Computed values

At the DFT-HSE06 level, a (101) film of Rh5Al (about 11 Å thick ({331} on the underlying cubic axes), with Cu for the outermost Rh) shows a density of states within about 0.2 eV of the Fermi level of 0.653 states/eV per atom.
At the DFT-PBEsol level, the (100) Li$_2$TlMnBr$_6$ surface in P$\bar{1}$, triclinic (5.2 Å thick film) shows a surface energy of 0.1 J/m².
According to DFT (LDA), Hf3Ga3Al4Tl2 in F222 (remark: doubtful: it includes the strain energy of another functional's geometry) has an energy of formation of -0.3 eV per atom.
According to DFT-HSE06, the (11-20) surface of SrZn2P2 in P-3m1 (4.0 Å film) has a surface energy of 0.7 J/m².